DFT results

Task: estimate the DFT-PBEsol result for FeGaSi₂ (Cmcm, no. 63).
Answer: calculated band gap 0.00 eV